First-principles data

Formula	Case	Method	Remark	Result
methylated a-SiO2 (SiOCH model) with 2.8 Si-CH3 and 1.4 OH per nm²	reaction PhPO3H2 → C6H6O3P* + H* (by O-H scission, opening one of the surface's Si-O bonds; PhPO3H2 = phenylphosphonic acid), 1.45 nm² supercell	r²SCAN+rVV10	this method missed its lab check on barriers; a lower path may exist; one patch of a glass that a learned potential made; the slab may have a lower form	activation barrier (from the adsorbed state) 1.73 eV; transition-state energy (relative to the separated reactants) 0.30 eV
otherwise H-terminated Si(001)-(2×1) with rebonded SB steps	reaction SiH3* + H* → SiH2* + H2(g) (elimination from an adsorbed fragment; the group's H leaves with the other site's H) at two neighbouring rebonded atoms at a step's foot (Si-SiH3 and Si-H), 4.73 nm² surface cell	HSE06-D3(BJ)//r²SCAN+rVV10 with a CCSD(T) cluster correction	not checked against measurements	activation barrier 3.39 eV; reverse barrier (from the adsorbed products) 2.13 eV